[r2SCAN+SOC] Br2I3K3Na2 in I4/mmm, No. 139: valence-band spin splitting = 0.00 meV, linear spin-splitting coefficient for holes = 0.00 eV Å, spin-splitting energy ΔE (CB) = 0.00 meV, conduction-band spin-splitting coefficient α = 0.00 eV Å
[r2SCAN+SOC] O7SbSc3 in C222_1, No. 20: valence-band spin splitting = 0.00 meV, spin-splitting energy ΔE (CB) = 0.00 meV
[r2SCAN+SOC] MgNi2Sb2Ti in I-42d, No. 122: valence-band spin splitting = 0.00 meV, linear spin-splitting coefficient for holes = 0.06 eV Å, spin-splitting energy ΔE (CB) = 0.00 meV, conduction-band spin-splitting coefficient α = 0.11 eV Å
[r2SCAN+SOC] AuCeRbS3 in Cmcm, No. 63: valence-band spin splitting = 0.00 meV, linear spin-splitting coefficient for holes = 0.00 eV Å, spin-splitting energy ΔE (CB) = 0.00 meV, conduction-band spin-splitting coefficient α = 0.00 eV Å
[r2SCAN+SOC] Lu3SCl7 in P3m1: valence-band spin splitting = 3 meV, spin-splitting energy ΔE (CB) = 0.00 meV
[r2SCAN+SOC] KHF in C2/m: valence-band spin splitting = 0.00 meV, linear spin-splitting coefficient for holes = 0.00 eV Å, spin-splitting energy ΔE (CB) = 0.00 meV, conduction-band spin-splitting coefficient α = 0.00 eV Å
[r2SCAN+SOC] double perovskite La2LiNbO6: valence-band spin splitting = 0.00 meV, linear spin-splitting coefficient for holes = 0.00 eV Å, spin-splitting energy ΔE (CB) = 0.00 meV, conduction-band spin-splitting coefficient α = 0.00 eV Å
[r2SCAN+SOC] Ac3HfO8Rb3 in R-3m, No. 166: valence-band spin splitting = 0.00 meV, linear spin-splitting coefficient for holes = 0.00 eV Å, spin-splitting energy ΔE (CB) = 0.00 meV, conduction-band spin-splitting coefficient α = 0.00 eV Å
[r2SCAN+SOC] C3H6BiI2NS2 in C2/c, No. 15: valence-band spin splitting = 0.00 meV, linear spin-splitting coefficient for holes = 0.00 eV Å, spin-splitting energy ΔE (CB) = 0.00 meV, conduction-band spin-splitting coefficient α = 0.00 eV Å
[r2SCAN+SOC] SrMoN3 in P1: valence-band spin splitting = 15 meV, spin-splitting energy ΔE (CB) = 6 meV, conduction-band spin-splitting coefficient α = 0.16 eV Å
[r2SCAN+SOC] C14H18Cl2N2Pd in P-1: valence-band spin splitting = 0.00 meV, linear spin-splitting coefficient for holes = 0.00 eV Å, spin-splitting energy ΔE (CB) = 0.00 meV, conduction-band spin-splitting coefficient α = 0.00 eV Å
[r2SCAN+SOC] C8H18N2O4 in C2/m: valence-band spin splitting = 0.00 meV, linear spin-splitting coefficient for holes = 0.00 eV Å, spin-splitting energy ΔE (CB) = 0.00 meV, conduction-band spin-splitting coefficient α = 0.00 eV Å
[r2SCAN+SOC] Ag2Cl3K in Cmcm, No. 63: valence-band spin splitting = 0.00 meV, linear spin-splitting coefficient for holes = 0.00 eV Å, spin-splitting energy ΔE (CB) = 0.00 meV, conduction-band spin-splitting coefficient α = 0.00 eV Å
[r2SCAN+SOC] BaCsO4V in Pnma, No. 62: valence-band spin splitting = 0.00 meV, linear spin-splitting coefficient for holes = 0.00 eV Å, spin-splitting energy ΔE (CB) = 0.00 meV, conduction-band spin-splitting coefficient α = 0.00 eV Å
[r2SCAN+SOC] Ba2Te4Ti in P2_1/m, No. 11: valence-band spin splitting = 0.00 meV, linear spin-splitting coefficient for holes = 0.00 eV Å, spin-splitting energy ΔE (CB) = 0.00 meV, conduction-band spin-splitting coefficient α = 0.00 eV Å
[r2SCAN+SOC] CsRbS3Sn in C2/m, No. 12: valence-band spin splitting = 0.00 meV, linear spin-splitting coefficient for holes = 0.00 eV Å, spin-splitting energy ΔE (CB) = 0.00 meV, conduction-band spin-splitting coefficient α = 0.00 eV Å
[r2SCAN+SOC] AuBr3Cs6H2 in C2/m, No. 12: valence-band spin splitting = 0.00 meV, linear spin-splitting coefficient for holes = 0.00 eV Å, spin-splitting energy ΔE (CB) = 0.00 meV, conduction-band spin-splitting coefficient α = 0.00 eV Å
[r2SCAN+SOC] C14H13O5P in P-1: valence-band spin splitting = 0.00 meV, linear spin-splitting coefficient for holes = 0.00 eV Å, spin-splitting energy ΔE (CB) = 0.00 meV, conduction-band spin-splitting coefficient α = 0.00 eV Å
[r2SCAN+SOC] MgBr2·H2O in Pnma, No. 62: valence-band spin splitting = 0.00 meV, linear spin-splitting coefficient for holes = 0.00 eV Å, spin-splitting energy ΔE (CB) = 0.00 meV, conduction-band spin-splitting coefficient α = 0.00 eV Å
[r2SCAN+SOC] Na5S4Tl in P2_1/m, No. 11: valence-band spin splitting = 0.00 meV, linear spin-splitting coefficient for holes = 0.00 eV Å, spin-splitting energy ΔE (CB) = 0.00 meV, conduction-band spin-splitting coefficient α = 0.00 eV Å
[r2SCAN+SOC] AgCsF6Pb in P312, No. 149: valence-band spin splitting = 6 meV, spin-splitting energy ΔE (CB) = 0.00 meV
[r2SCAN+SOC] CrK3MnO8 in R3m, No. 160: valence-band spin splitting = 0.00 meV, spin-splitting energy ΔE (CB) = 2 meV
[r2SCAN+SOC] barium aluminate in Ama2, No. 40: valence-band spin splitting = 0.00 meV, spin-splitting energy ΔE (CB) = 0.00 meV
[r2SCAN+SOC] SrSbS2I in P21/m: valence-band spin splitting = 0.00 meV, linear spin-splitting coefficient for holes = 0.00 eV Å, spin-splitting energy ΔE (CB) = 0.00 meV, conduction-band spin-splitting coefficient α = 0.00 eV Å
[r2SCAN+SOC] magnesium sulfate in Pmn2_1, No. 31: valence-band spin splitting = 0.00 meV, spin-splitting energy ΔE (CB) = 0.00 meV
[r2SCAN+SOC] ilmenite-type zinc metatitanate: valence-band spin splitting = 0.00 meV, linear spin-splitting coefficient for holes = 0.00 eV Å, spin-splitting energy ΔE (CB) = 0.00 meV, conduction-band spin-splitting coefficient α = 0.00 eV Å
[r2SCAN+SOC] C15H12Br2N2 in P-1, No. 2: valence-band spin splitting = 0.00 meV, linear spin-splitting coefficient for holes = 0.00 eV Å, spin-splitting energy ΔE (CB) = 0.00 meV, conduction-band spin-splitting coefficient α = 0.00 eV Å
[r2SCAN+SOC] AgOSY in R-3m, No. 166: valence-band spin splitting = 0.00 meV, linear spin-splitting coefficient for holes = 0.00 eV Å, spin-splitting energy ΔE (CB) = 0.00 meV, conduction-band spin-splitting coefficient α = 0.00 eV Å
[r2SCAN+SOC] B6Ge3O17Rb4 in Cc, No. 9: valence-band spin splitting = 0.00 meV, spin-splitting energy ΔE (CB) = 0.00 meV
[r2SCAN+SOC] CsK2CdBr5 in I4/mcm: valence-band spin splitting = 0.00 meV, linear spin-splitting coefficient for holes = 0.00 eV Å, spin-splitting energy ΔE (CB) = 0.00 meV, conduction-band spin-splitting coefficient α = 0.00 eV Å
[r2SCAN+SOC] K5AgO2Se in P4/mmm: valence-band spin splitting = 0.00 meV, linear spin-splitting coefficient for holes = 0.00 eV Å, spin-splitting energy ΔE (CB) = 0.00 meV, conduction-band spin-splitting coefficient α = 0.00 eV Å
[r2SCAN+SOC] HgI4K2Pb in C2/m, No. 12: valence-band spin splitting = 0.00 meV, linear spin-splitting coefficient for holes = 0.00 eV Å, spin-splitting energy ΔE (CB) = 0.00 meV, conduction-band spin-splitting coefficient α = 0.00 eV Å